Computed values

Crystal & Symmetry & Functional & Result \\
\hline
Ag1 Au1 Y3 & Cmcm & r2SCAN & net magnetization 0.00 μ_B/atom \\
Nb1 Ti2 Zn2 & P-1 & r2SCAN & electronic density of states at the Fermi level N(EF) 0.78 per eV per atom \\
Co1 Ge1 U1 & Pnma & r2SCAN & electronic density of states at the Fermi level N(EF) 0.48 per eV per atom \\
Br3 Cl3 K1 Ta1 & R3m & r2SCAN+rVV10 & Vzz(Cl) 7.93 ×10²¹ V/m²; η of the EFG at Cl 0.41; abs(CQ) for Cl 15.7 MHz; highest-frequency Cl NQR line 8.05 MHz \\